[r²SCAN+rVV10 shifted to the HSE06 gap] ordered Ba0.5Sr0.5InCl3 in R3, no. 146: refractive index extrapolated to infinite wavelength = 1.92, ε_inf = 3.67, refractive index n (λ = 589 nm) = 1.98, long-wavelength birefringence = 0.030, refractive-index anisotropy at 589 nm = 0.046, νd = 18
[r²SCAN+rVV10 shifted to the HSE06 gap] C10H7N3O in P-1, no. 2: refractive index extrapolated to infinite wavelength = 1.92, ε_inf = 3.67, refractive index n (λ = 589 nm) = 2.03, long-wavelength birefringence = 0.739, refractive-index anisotropy at 589 nm = 0.937, direct optical absorption onset E_onset at 1 μm⁻¹ = 3.37 eV
[HSE06] Pb(N3)Cl in P21/m, no. 11: calculated band gap = 3.8 eV
[r²SCAN+rVV10] K2Bi2US6 in C2/m: me*[100] = 14 mₑ, electron effective mass along b = 17 mₑ